An O atom (bonded to 2 In and 1 Ga; 2.75 Å from the defect) at interstitial H (charge -1; as H on metal; nearest metals In at 1.8 Å, Zn at 1.9 Å, Ga at 2.3 Å, In at 2.6 Å and In at 3.5 Å) in amorphous In-Ga-Zn oxide (In:Ga:Zn = 2:3:1) was studied in r2SCAN (remark: such values missed their lab check; a learned potential made the glass; usually not the lowest form at this charge; includes a lasting rearrangement of the glass), where its ¹⁷O quadrupolar coupling constant C_Q equals 3.90 MHz and its quadrupole asymmetry parameter η equals 0.40. Within HSE06 on r2SCAN geometries, an O atom (bonded to 2 In and 2 Zn at 1.96 to 2.24 Å) in a-In-Zn-O (cation ratio In:Zn = 1:2) (pristine structure from quench run 3) (remark: such values missed their lab check; a learned potential made the glass) is found to have a ¹⁷O quadrupolar coupling constant C_Q of 2.90 MHz.